Calculated properties

PBEsol predicts that Ba7CaO8 (P-6m2) (remark: doubtful: the cell and its end members may not have kept one structure) has a mixing energy relative to BaO and CaO in the P63/mmc structure of 41.58 meV atom⁻¹.